Computed values

Q: What does rev-vdW-DF2 give for the band of the O-H stretch of weakly hydrogen-bonded OH bonded to Si (the higher in wavenumber of 2 such; 3 modes per cell) at the reacting site before the step O-H* + Si(nPr)(OMe)3 → O-Si(nPr)(OMe)2* + MeOH on α-cristobalite SiO$_2$(101) surface with 4.9 single silanol groups per nm² (A$_{cell}$ = 1.6 nm²)?
A: The d$_{avg}$ of the bonds involved in the stretching mode is 0.976 Å.